C (Fd-3m), Ti on C's site, neutral by GGA-PBEsol (remark: from a small supercell, whose images affect the defect strongly) -> distance from Ti to C (the 3 nearest C) 1.79 Å, stretching force constant between Ti and C (the 3 nearest C) 32.3 eV/Å², distance from Ti to C (the 4th nearest C) 2.08 Å, stretching force constant between Ti and C (the 4th nearest C) 11.3 eV/Å²
4H-carborundum, titanium atom occupying a carbon lattice site, 4H phase, off-center Ti_C(h) in the +2 charge state, akin to a vacancy-interstitial complex by HSE06 (remark: from a small supercell, whose images affect the defect strongly) -> distance from Ti to C (the 3rd to 4th nearest C among the neighbors of Ti and of its starting site) 2.41 Å, stretching force constant between Ti and C (the 3rd to 4th nearest C among the neighbors of Ti and of its starting site) 2.2 eV/Å², distance from Ti to Si (the 4th to 5th nearest Si among the neighbors of Ti and of its starting site) 2.42 Å, stretching force constant between Ti and Si (the 4th to 5th nearest Si among the neighbors of Ti and of its starting site) 8.2 eV/Å², distance from Ti to Si (the 6th nearest Si among the neighbors of Ti and of its starting site) 3.28 Å, stretching force constant between Ti and Si (the 6th nearest Si among the neighbors of Ti and of its starting site) -1.1 eV/Å²